Computed values

formula  symmetry  theory  remark  energy of mixing from SrPbCl4 and SrPbBr4 in the P4/mmm structure [meV/atom]
SrPbBrCl3  Pmm2  r²SCAN+rVV10  doubtful: the cell and its end members may not have kept one structure  9.130
SrPbBr2Cl2  P-4m2, No. 115  r²SCAN  doubtful: the cell and its end members may not have kept one structure  9.214